First-principles data

| formula | space group | system | functional | remark | result |
|---|---|---|---|---|---|
| NbNi2Si2 | I4/mmm | (100) surface, 5.4 Å film | DFT-HSE06 | doubtful: it includes the strain energy of another functional's geometry | surface energy 2.56 J/m² |
| Ca2AuCu3Ge4 | P-4m2 | neutral Ca vacancy, 30-atom cell | EV93 | - | density of states within about 0.4 eV of the Fermi level 0.426 states/eV per atom |
| Sc$_{4}$GaC$_{2}$Bi | P-6m2 | $\mathrm{V_{Sc}}$[0] (site 1 of 2), 32-atom cell | DFT-r2SCAN | - | mean outward shift of the defect site's first shell of neighbours 0.217 Å; largest shift of a host atom 0.371 Å |
| (100)-oriented PdAg$_{5}$ surface | Cmmm | 4.0 Å film | DFT-PBEsol | - | computed band gap 0.00 eV |
| ScCu$_{4}$Ga$_{3}$O$_{8}$ | P2/m | $\mathrm{V_{O}}$[0] (site 2 of 4), 32-atom cell | B3PW91 | - | computed widest gap near the Fermi level 2.977 eV; computed gap between filled and empty levels 2.977 eV |
| minium (trilead tetraoxide) | - | $\mathrm{Tl_{Pb}}$ (3-fold site), 1 in 12 | DFT-HSE06 | - | lattice constant a 8.941 Å; lattice constant c 6.631 Å; mean distance from the doped site to its 3 nearest neighbours 2.231 Å; change in volume per atom 0.222 % |
| AmCl3 | P63/m | (0001) surface, 8.2 Å film | DFT-PBEsol | doubtful | density of states within about 0.2 eV of the Fermi level 1.747 states/eV per atom; spin polarisation near the Fermi level 100 % |
| KLi$_{2}$F$_{3}$ | I4/mmm | $\mathrm{V_{F}}$[0] (4-fold site), 54-atom cell, from the pure elements | DFT-PBEsol | - | formation energy 6.60 eV |
| TiMo$_{6}$Al | C2/m | $\mathrm{V_{Mo}}$[0] (next to 1 Al, 10 Mo and 3 Ti), 24-atom cell, from the pure elements | AM05 | doubtful: it includes the strain energy of another functional's geometry | formation energy 3.98 eV |
| Mo9NiSi6 | C2 | neutral Si vacancy (next to 9 Mo and 1 Ni), 32-atom cell | SOGGA11 | - | density of states within about 0.4 eV of the Fermi level 0.649 states/eV per atom |
| BaAuZn$_{2}$Ge | I4mm | $\mathrm{Cd_{Au}}$, 1 in 5 | DFT-r2SCAN | - | lattice constant a 4.448 Å; lattice constant c 11.26 Å; mean distance from the doped site to its 5 nearest neighbours 2.768 Å; change in volume per atom 1.185 % |
| (110)-oriented AuAgIn surface | I4mm | 6.7 Å film | DFT (LDA) | doubtful | density of states within about 0.2 eV of the Fermi level 0.372 states/eV per atom |
| (100)-oriented Fe$_{4}$Pt$_{4}$Ni surface | I4/mmm | 4.0 Å film | DFT-r2SCAN | - | surface energy 2.33 J/m² |
| Ba$_{3}$Pd$_{3}$Ga$_{2}$SiGe$_{6}$ | Fmm2 | - | PET-OMAD-S (machine-learned potential) | - | volume 21.0 Å³ per atom |
| MgAgO$_{2}$ | Cmmm | - | revTPSS | - | density of states within about 0.4 eV of the Fermi level 0.267 states/eV per atom |
| (11-20)-oriented LaNiSi$_{2}$ surface | R-3m | 5.9 Å film | DFT-r2SCAN | - | mean distance to the nearest neighbour 2.488 Å; distance between the film's outermost nuclei 4.077 Å; shortest distance between two atoms 2.271 Å |